Q: What does rev-vdW-DF2 give for an ordered monolayer of the alkene C20H40 (Si-H* + R-CH=CH2 → Si-CH2CH2R*, R = octadecyl) on Si(110) with a full monolayer of atomic H in atop positions (coverage 4.79 molecules nm⁻², 2 per surface cell) (remark: this kind of calculation missed its lab check)?
A: The monolayer thickness (top atom of the uncoated surface to top atom of the molecules, excluding H) is 21.9 angstrom.

Task: estimate the rev-vdW-DF2 result for an ordered monolayer of the carboxylic acid C7H6O2 (R-COOH → RCOO* + ½ H2, R = phenyl) on bare Nb(110) (4.34 molecules per nm², 2 per cell) (remark: this kind of calculation missed its lab check; a carboxylate has bent over, and binds through its carbon too).
Answer: monolayer thickness (top atom of the uncoated surface to top atom of the molecules, excluding H) 6.0 angstrom

Q: What does rev-vdW-DF2 give for an ordered monolayer of the carboxylic acid C7H6O2 (R-COOH → RCOO* + ½ H2, R = phenyl) on bare Al(111) (4.84 molecules per nm², 2 per cell) (remark: this kind of calculation missed its lab check)?
A: The monolayer thickness (top atom of the uncoated surface to top atom of the molecules, excluding H) is 6.9 angstrom.

Q: What does rev-vdW-DF2 give for an ordered monolayer of the phosphonic acid C18H39O3P (R-PO(OH)2 → RPO3H* + ½ H2, R = octadecyl) on adsorbate-free NiAl(110) (coverage 3.46 molecules nm⁻², 2 per surface cell) (remark: this kind of calculation missed its lab check)?
A: The monolayer thickness (top atom of the uncoated surface to top atom of the molecules, excluding H) is 17.2 angstrom.

Task: estimate the rev-vdW-DF2 result for an ordered monolayer of the alcohol C10H5F17O (R-OH → RO* + ½ H2, R = 1H,1H,2H,2H-perfluorodecyl) on bare Au(111) surface (coverage 2.75 molecules nm⁻², 1 per surface cell) (remark: this kind of calculation missed its lab check; without the herringbone reconstruction).
Answer: monolayer thickness (top atom of the uncoated surface to top atom of the molecules, excluding H) 11.7 angstrom

Q: What does rev-vdW-DF2 give for an ordered monolayer of the thiol C6HF5S (R-SH → RS* + ½ H2, R = pentafluorophenyl) on bare Ir(111) surface (coverage 3.93 molecules nm⁻², 2 per surface cell) (remark: this kind of calculation missed its lab check)?
A: The monolayer thickness (top atom of the uncoated surface to top atom of the molecules, excluding H) is 6.9 angstrom.

Task: estimate the rev-vdW-DF2 result for an ordered monolayer of the phosphonic acid C12H27O3P (R-PO(OH)2 → RPO3H* + ½ H2, R = dodecyl) on bare Ni(111) surface (coverage 3.85 molecules nm⁻², 1 per surface cell) (remark: this kind of calculation missed its lab check).
Answer: monolayer thickness (top atom of the uncoated surface to top atom of the molecules, excluding H) 13.4 angstrom

Task: estimate the rev-vdW-DF2 result for an ordered monolayer of the alkyne C8H6 (R-C≡CH → RCC* + ½ H2, R = phenyl) on bare Ag(111) surface (coverage 3.47 molecules nm⁻², 1 per surface cell) (remark: this kind of calculation missed its lab check).
Answer: monolayer thickness (top atom of the uncoated surface to top atom of the molecules, excluding H) 6.0 angstrom